Simulation summary

- thallium lead trichloride (Pnma), using the TlPbBr3 cell parameters: GW (G₀W₀@r2SCAN) (remark: doubtful: a control may not isolate what it is meant to, or may not be quite as described) calculated lowest direct bandgap 4.765 eV
- Sn2C3 (Imm2): r2SCAN+rVV10 mean atomic volume 14 Å³/atom
- CrB-type NbB (Cmcm), +3% biaxial strain in the (010) plane: DFT (LDA) D(E) averaged from about 0.2 eV below to about 0.2 eV above EF 0.240 states/eV per atom, avg. Fermi velocity vF 5.388 10⁵ m/s
- PdCs2IClBr2 (Pm): PET-OMat-S (machine-learned potential) lowest ω_opt(Γ) (< 0 if imaginary) 38.12 cm⁻¹
- Sc2Nb2Fe2SiGe3 (Cm), -1.5% biaxial strain in the (100) plane: hybrid DFT (HSE06) mean atomic volume 15 Å³/atom
- TiNb2AlC2 (P63/mmc), on the lattice of TiMo2AlC2: hybrid DFT (HSE06) bulk modulus B0 293 GPa
- CuSrO6I (P-31c): mBEEF (remark: doubtful: it includes the strain energy of another functional's geometry) ΔE relative to the P312 configuration -1.039 meV atom⁻¹
- zinc aluminate spinel (Fd-3m), +3% shear deformation between [001] and [110]: MN12-SX calculated lowest direct bandgap 5.847 eV
- MgCdGe (F-43m), +2.25% uniaxial strain along [111]: HISS (remark: doubtful: the gap is so narrow that the bands may be crossed or inverted) calculated lowest direct bandgap 0.618 eV
- CsNa2VSe4 (I-42m): PET-OMat-S+D3(BJ) (machine-learned potential) mean atomic volume 31 Å³/atom
- Au2HgMg3 (P4/mmm): DFT-PBEsol bulk modulus B0 76 GPa
- CsIH6 (R-3m): rSCAN E_form 0.7 eV atom⁻¹